First-principles data

p(2×1)-O/Mo(110) (0.5 ML, threefold hollow), surface Mo atom (bonded to O and 10 Mo, and to N of the adsorbate; 0.9 Å below the adsorbate-free surface's top heavy atom) beside the adsorbed product of the step SiH3(NiPr2) → SiH3* + NiPr2*, coverage 0.89 per nm²
functional: PBEsol ΔSCF on r2SCAN+rVV10 geometries
remark: its lab check passed, but had no case like this; the product may have lower forms
core-level Mo 3d5/2 binding energy (from the Fermi level, calibrated to one measured line): 228.17 eV
core-level Mo 3d5/2 binding-energy shift (relative to the substrate's own line): 0.27 eV